CdI2-type ZrTe2, gold on the zirconium site (AuZr), 1 in 9 / r²SCAN+rVV10 / lattice constant a 4.009 Å / lattice constant c 6.677 Å / mean distance from the doped site to its 6 nearest neighbours 2.905 Å / change in volume per atom -0.495 %
VCr5 in Cmmm, #65, (010) surface, 18.0 Å film / vdW-DF3-opt1 (remark: doubtful: it includes the strain energy of another functional's geometry) / surface energy 3.62 J/m²
Ca3Mg2In3 in Immm, #71, (010) surface, 7.4 Å film / PET-OMat-S (machine-learned potential) / surface energy 0.56 J/m²
SrCd2, (110) surface slab, about 11 Å thick, with Zn for the outermost Cd / PBEsol / mean distance to the nearest neighbour 2.941 Å / height between the outermost atoms 9.116 Å / distance from a replaced site to the nearest atom of the rest of the film 2.670 Å
La4Cu3S4O4 in Fmm2, #42, neutral oxygen-site vacancy (VO) (site 2 of 2), 30-atom cell / r2SCAN / density of states within about 0.4 eV of the Fermi level 0.005 states/eV per atom
KNa2P in Pmmn, #59, (100) surface, 19.6 Å film / LDA (remark: doubtful: the gap is so narrow that the bands may be crossed or inverted) / calculated smallest direct gap 0.260 eV
Ti8Ta in I4/mmm, #139, (110) surface, 12.2 Å film / vdW-DF-C09 (remark: doubtful: it includes the strain energy of another functional's geometry) / surface energy 2.11 J/m²
Janus SnSSe in P3m1, #156 / HSE06@PBE / calculated smallest direct gap 2.138 eV
Al2S2Te in C2/m, #12 / vdW-DF-cx (remark: doubtful: it includes the strain energy of another functional's geometry) / formation energy -0.87 eV per atom
rhombohedral perovskite LaCuO3, tin on the copper site (SnCu), 1 in 8 / r²SCAN+SOC / density of states within about 0.4 eV of the Fermi level 0.266 states/eV per atom
HgP2 in Pna21, (100) surface, 19.6 Å film / r2SCAN / electron affinity 3.49 eV
TaFeGe in P63mc, (11-20) surface, 4.1 Å film / HSEsol / density of states within about 0.2 eV of the Fermi level 0.342 states/eV per atom / spin polarisation near the Fermi level 19.56 % / largest spin moment on one atom 3.164 μB
ZnMoN2 in P6_3mc, #186, neutral antisite zinc on the molybdenum sublattice (ZnMo), 32-atom cell, from the pure elements / PET-OMat-S (machine-learned potential) / formation energy 5.00 eV
PbCl2F in I4/mmm / HSE06 / volume 32.6 Å³ per atom
VCo3Ni3 in P6_3/m, #176 / LDA (remark: doubtful: it includes the strain energy of another functional's geometry) / formation energy -0.09 eV per atom
ScZr4N5 in I4/m, #87, (110) surface, 5.1 Å film / HSE06 / density of states within about 0.2 eV of the Fermi level 0.248 states/eV per atom
CaYAuAg in F-43m, (110) surface, 5.0 Å film / r2SCAN / surface energy 0.80 J/m²
Ta6Nb5 in C2/m, #12 / PET-OMAD-S (machine-learned potential) / volume 17.6 Å³ per atom
CaSn2Se3 in C2/m, #12, (010) surface, 19.0 Å film / PET-OMat-S (machine-learned potential) / surface energy 0.35 J/m²
ZrHf2SeS5 in Cm, #8 / r²SCAN+D3(BJ) / hole mass (harmonic mean over directions) 0.761 m_e / shear modulus (Hill average) 26.08 GPa / Young's modulus (Hill average) 63.59 GPa / energy of mixing from ZrHf2Se6 and ZrHf2S6 in the P-31m structure 1.380 meV/atom / Poisson's ratio (Hill average) 0.219
Ti2WAl in Fm-3m, #225, (110) surface, 6.7 Å film / PBEsol (remark: doubtful: the average over energy may be far from the value at the Fermi level itself, and can even change the other way) / density of states within about 0.2 eV of the Fermi level 1.090 states/eV per atom
Ba3ScO in Pm-3m, #221 / HSE12s / calculated band gap 0.00 eV
Ba2AgAuAs2 in P-6m2, (11-20) surface, 6.8 Å film / r2SCAN / surface energy 0.78 J/m²
MnPt4PdAs in P4/mmm, #123 / PBEsol+DMFT / largest lasting moment of a d shell in the paramagnet 4.154 μB / largest instantaneous moment of a d shell 4.232 μB